First-principles data

With r²SCAN, we obtain for CaAl₃ (No. 59) a ρλ product along the least favorable axis of 39.8 ×10⁻¹⁶ Ω m².
With r²SCAN, we obtain for Ta₃MnGa₂C₂ (No. 156) a local magnetic moment on Mn of 2.91 μ_B.
Calculations on Li5V7O12 (P1) with r²SCAN+U yield a vanadium 3d occupation number per atom of 3.3, an occupied V 3d band center relative to the valence band maximum of -2.77 eV, an oxygen 2p occupation number per atom of 5.1 and an occupied O 2p band center relative to the valence band maximum of -5.20 eV.
Calculations on Zr₄FeGa (No. 124) with r²SCAN yield a nearest-neighbour spacing d(Fe–Fe) of 2.67 Å, a nearest-neighbour spacing d(Ga–Ga) of 2.67 Å and a nearest-neighbour Zr–Fe distance of 2.79 Å.
With r²SCAN+U+rVV10 shifted to the HSE06 gap, we obtain for K₆FeCl₈ (No. 71) a direct optical absorption onset E_onset at 10 μm⁻¹ of 5.80 eV, an absorption coefficient at 589 nm from direct transitions of 0.00 per μm and a η_max of an ideal 0.5 μm thick solar cell (direct transitions only) of 0.0 %.
With r²SCAN+rVV10, we obtain for Ba₆PN (No. 12) an average Bader volume of Ba of 49.4 Å3, an average Bader volume of P of 45.0 Å3 and an average Bader volume of N of 20.9 Å3.
Calculations on Au₇In₃ (No. 165) with r²SCAN yield an interband ε_2 at 0.5 eV of 93, an interband ε_2 at 0.75 eV of 51, an interband ε_2 at 1 eV of 50, an interband ε_2 at 1.25 eV of 42, an interband ε_2 at 1.5 eV of 34 and an interband ε_2 at 2 eV of 23.
With r²SCAN, we obtain for La₈MgNi₂Al (No. 44) a DOS at E_F of 1.11 per eV per atom.